DFT results

| Formula | System | Method | Remark | Result |
|---|---|---|---|---|
| bare Mo(110) slab | reaction MoO2(acac)2 → C10H13MoO6* + H* (by C-H scission; MoO2(acac)2 = bis(acetylacetonato)dioxomolybdenum) at a full inhibitor layer of acetylacetone (enol) (bound by Hacac → C5H7O2* + ½ H2; 3.3 per nm²), cell footprint 1.54 nm² | rev-vdW-DF2//r2SCAN+rVV10 | not checked against measurements; an unconfirmed saddle | transition-state energy relative to the separated reactants 1.45 eV; reaction barrier from the adsorbed state 2.22 eV; ETS(inhibited) − ETS(uninhibited), each at its best site 7.28 eV |
| a-Si3N4 with 4.3 NH2/nm² and 4.3 NH/nm² | reaction N-H* + SiH(NMe2)3 → N-SiH(NMe2)2* + HNMe2 (SiH(NMe2)3 = tris(dimethylamino)silane), cell footprint 1.16 nm² | r2SCAN+rVV10 | this method missed its lab check on barriers; its edge-sharing tetrahedra may be unusually reactive; one patch of a glass that a learned potential made; the slab has a lower form | transition-state energy relative to the separated reactants 0.48 eV |
| methylated amorphous SiO2 with 2.8 Si-CH3/nm² and 1.4 OH/nm² (model of SiOCH) | reaction [C8H17O3P]H* + Ru(EtCp)2 → [C8H17O3P]Ru(EtCp)* + EtCpH (Ru(EtCp)2 = bis(ethylcyclopentadienyl)ruthenium) at a full inhibitor layer of octylphosphonic acid (bound by OctPO3H2 + OH* → PC8H18O3* + H2O; 0.7 per nm²), cell footprint 1.45 nm² | ωB97M-V//r2SCAN+rVV10 | not checked against measurements; an unconfirmed saddle; one patch of a glass that a learned potential made; the slab may have a lower form | transition-state energy relative to the separated reactants 1.54 eV; reaction barrier from the adsorbed state 2.57 eV |
| otherwise H-saturated Si(001)(2×1) containing rebonded SB steps | reaction Si2H6(g) → Si2H5* + H* (dissociative adsorption) at the two atoms of the upper terrace's last dimer (bare Si and bare Si), cell cross-section 4.73 nm² parallel to the surface | HSE06-D3(BJ)//r2SCAN+rVV10 with a ωB97M-V cluster correction | r2SCAN+rVV10 missed its lab check on barriers; a bare dimer is flat rather than buckled in some state | transition-state energy relative to the separated reactants -0.27 eV; energy barrier of the reverse step 2.25 eV |
| a-InGaZnO4 with a surface OH coverage of 6.9 per nm² | reaction O-H* + HfCl4 → O-HfCl3* + HCl at a full inhibitor layer of butanethiol (bound by BuSH + OH* → C4H9S* + H2O; 5.2 per nm²), less one molecule per cell,, cell footprint 1.16 nm² | rev-vdW-DF2//r2SCAN+rVV10 | not checked against measurements; from a constrained structure, not a true saddle; one patch of a glass that a learned potential made; the slab has a lower form; the true top may be higher | transition-state energy relative to the separated reactants 0.01 eV; reaction barrier from the adsorbed state 0.66 eV; ETS(inhibited) − ETS(uninhibited), each at its best site 1.45 eV |
| bare W(110) slab | reaction HfCp(NMe2)3 → C11H22HfN3* + H* (by C-H scission; HfCp(NMe2)3 = (cyclopentadienyl)tris(dimethylamido)hafnium) at a full inhibitor layer of bis(dimethylamino)dimethylsilane (bound by SiMe2(NMe2)2 → SiC4H12N* + C2H6N*; 1.3 per nm²), cell footprint 1.48 nm² | r2SCAN+rVV10 | not checked against measurements; the inhibitors move aside, over an unknown barrier | transition-state energy relative to the separated reactants 0.69 eV; reaction barrier from the adsorbed state 1.45 eV; ETS(inhibited) − ETS(uninhibited), each at its best site 3.91 eV; reaction energy from the separated reactants to the adsorbed products -0.36 eV |
| a-HfO2 with a surface OH coverage of 6.7 per nm² | reaction [C4H9S]* + HfCl4 → Cl* + [C4H9S]HfCl3 at a full inhibitor layer of butanethiol (bound by BuSH + OH* → C4H9S* + H2O; 3.3 per nm²), cell footprint 1.19 nm² | ωB97M-V//r2SCAN+rVV10 | not checked against measurements; from a constrained structure, not a true saddle; one patch of a glass that a learned potential made; the products lie above the transition state | transition-state energy relative to the separated reactants -0.57 eV |
| bare Ru(0001) slab | reaction [C2H2N3]H* + Hf(NMe2)4 → [C2H2N3]Hf(NMe2)3* + HNMe2 (Hf(NMe2)4 = tetrakis(dimethylamido)hafnium) at a full inhibitor layer of 1,2,4-triazole (bound by triazole → C2H3N3*; 3.8 per nm²), cell footprint 1.57 nm² | rev-vdW-DF2//r2SCAN+rVV10 | not checked against measurements | transition-state energy relative to the separated reactants 0.43 eV; reaction barrier from the adsorbed state 1.19 eV; reaction energy from the separated reactants to the adsorbed products 0.26 eV; ΔE_rxn (separated reactants → separated products) -0.16 eV |